DFT results

Compound & Space group & System & Theory & Remark & Result \\
\hline
gaseous YF2⁻ & - & singlet, anion of: yttrium difluoride & ωB97X-D3(BJ) & - & Hirshfeld charge on the Y atom -0.18 e; Hirshfeld charge on each F atom -0.41 e \\
diamond cubic Si & Fd-3m, no. 227 & nearest-neighbor Ga$_{Si}$–Sn$_{Si}$ pair, charge 0, spin 1/2, about C3v symmetry, nucleus: Si with 3 Si at 2.34 to 2.36 Å and 1 Ga at 2.36 Å, 3.94 Å from the atom with the most spin, mean of 3 alike & DFT-HSE06 & probably depends on the cell's size; the isotropic part lacks core polarization & isotropic ²⁹Si hyperfine coupling a 1.08 MHz; axial ²⁹Si hyperfine coupling b (A∥ = a + 2b) -3.33 MHz \\
Si$_2$N$_2$O & Cmc2$_1$, no. 36 & nearest-neighbor C$_{N}$–H$_{i}$ pair, defect charge 0, C1 point symmetry & PBEsol at r²SCAN's lattice & - & bond length H-C (at the defect) 1.116 Å \\
free-standing (011) slab of polar orthorhombic (Pca21) HfO$_2$ with 8 cation layers & - & polar axis [001], (1×2) surface cell of 74 Å² with 3 × (F⁻ adsorbed on the P+ surface, F substituted for O on the P− surface) & r²SCAN+rVV10 & not checked against measurements; it may have no barrier to the lower form; only metastable & spacing between cation layers 1 and 2 (counted from the polarization's positive face) 1.442 Å; spacing between cation layers 2 and 3 (counted from the polarization's positive face) 1.882 Å; spacing between cation layers 3 and 4 (counted from the polarization's positive face) 1.703 Å; spacing between cation layers 4 and 5 (counted from the polarization's positive face) 1.763 Å; spacing between cation layers 5 and 6 (counted from the polarization's positive face) 1.774 Å; spacing between cation layers 6 and 7 (counted from the polarization's positive face) 1.809 Å \\